Simulation summary

compound, space group, system, functional, density of states within about 0.4 eV of the Fermi energy [states/eV per atom]
Zr₃GeP, Cm, "Cm site ordering, fraction of unlike pairs = 50%", HSE06, 0.479